First-principles data

crystal, symmetry, theory, remark, highest zone-center phonon [cm-1]
TaAuCo, P63/mmc, r2SCAN meta-GGA, without LO-TO splitting, 219
Mg4Zn3In, No. 123, HSE06 hybrid DFT, without LO-TO splitting, 267